Calculations on a sheet of Sb2SSeTe (+1.5% biaxial strain in its plane) with DFT-PBE yield a lowest q = 0 optical phonon frequency ν_opt (minus sign if imaginary) of 35.08 cm⁻¹.
Calculations on hexagonal RuZrAs (P-62m) with revPBE yield an average DOS within approximately ±0.2 eV of the Fermi level of 0.641 states/eV per atom.
With DFT (LDA), we obtain for an isolated sheet of HfSTe (biaxially strained in plane by +1%) (remark: doubtful) a work function of 4.89 eV.
With DFT-PBEsol, we obtain for h-BN-type magnesium monoxide (at p = 4 GPa) a volume change of -2.858 %.
With r2SCAN+rVV10, we obtain for hexagonal GaTlSSe (P-6m2) a lowest q = 0 optical phonon frequency ν_opt (minus sign if imaginary) of 18.53 cm⁻¹.
Calculations on monoclinic ordered Hf0.5Zr0.5AsP (Pm) (-2.4% [100] uniaxial strain) with PET-MAD-S 1.6 (machine-learned potential) yield an atomic volume of 17.6 Å3/atom.
Calculations on orthorhombic TiHfN (Pmn21) (+2.4% biaxial strain parallel to (010)) with PET-OMAD-S (machine-learned potential) yield an E_strain of 10.74 meV atom⁻¹ and an average of the two in-plane principal stresses (tension taken as positive) of 0.918 GPa.
With DFT-PBE, we obtain for antifluorite dipotassium hexabromorhenate (remark: not the ground state) a bulk modulus of 11 GPa.
Calculations on 21R-carborundum (+0.8% biaxial strain parallel to (10-10)) with DFT-PBEsol yield a calculated electronic band gap of 1.62 eV. Measurements on unstrained SiC (21R, R3m) find a band gap of 2.86 eV (4.2 K, indirect, exciton gap (exciton binding energy not added)).
With PET-OMat-S (machine-learned potential), we obtain for tetragonal AgCsF3 (I4/mcm) (-3.6% biaxial strain parallel to (100)) an E_strain of 12.20 meV atom⁻¹ and an average of the two in-plane principal stresses (tension taken as positive) of -3.087 GPa.
With GFN1-xTB (tight binding), we obtain for SnGe (Cm) (+1% biaxial strain in the (001) plane) an E_strain of 2.738 meV atom⁻¹ and an average of the two in-plane principal stresses (tension taken as positive) of 2.070 GPa.
With DFT-PBEsol, we obtain for cubic VTa3C4 (Pm-3m) a heat of formation of -0.60 eV atom⁻¹.
Calculations on monoclinic Sn2In2Cu (C2/c) (-1% biaxial strain parallel to (100)) with SevenNet-l3i5 (machine-learned potential) yield an atomic volume of 24.1 Å3/atom.
With DFT (r2SCAN), we obtain for monoclinic ordered Ge0.25Sn0.75S1.25Se0.75 (Pm) (remark: doubtful: it includes the strain energy of another functional's geometry) a heat of formation of -0.38 eV atom⁻¹.
With PET-OMat-S (machine-learned potential), we obtain for cubic perovskite caesium cadmium fluoride (-2% biaxial strain parallel to (001)) an E_strain of 5.200 meV atom⁻¹ and an average of the two in-plane principal stresses (tension taken as positive) of -2.290 GPa.
Calculations on AlB5N6 (Amm2) (at 2 GPa) with DFT-PBE yield a calculated smallest valence-to-conduction band gap at the same k-point of 2.850 eV.